Calculated properties

RuCl4 adsorbed on Cl-precovered Ru(0001) with 5.9 Cl atoms per nm², 1.02 nm² cell by r2SCAN+rVV10//rev-vdW-DF2 (remark: the same calculation in rev-vdW-DF2 missed its lab check on clean surfaces; an adsorbed state may be short-lived; it may split as it lands; may be bound too weakly, as this method favours another spin) => change in adsorption energy relative to the clean surface (positive = weaker binding) 3.64 eV
CH3CH2OH(ads) on Rh(111) with an initial acetylacetonate coverage of 1.9 per nm², 1.57 nm² cell, acac: acetylacetonate by rev-vdW-DF2 (remark: this method missed its lab check on clean surfaces; the clean surface's cell may differ in width) => change in adsorption energy relative to the clean surface (positive = weaker binding) -0.16 eV
CH3CH2I adsorbed on ethylbenzene-precovered Mo(110) (1.7 PhEt/nm²), 1.75 nm² cell, PhEt: ethylbenzene by r2SCAN+rVV10//rev-vdW-DF2 (remark: the same calculation in rev-vdW-DF2 missed its lab check on clean surfaces; the search may have missed a lower arrangement of the layer; the clean surface's cell may differ in width) => change in adsorption energy relative to the clean surface (positive = weaker binding) 0.16 eV